Computed values

Task: estimate the PBEsol result for La2Cu4As2P (space group C2221).
Answer: average volume per atom 18.2 Å³ per atom

Task: estimate the PET-OMat-S (machine-learned potential) result for CuSb (space group P2₁/m).
Answer: average volume per atom 19.1 Å³ per atom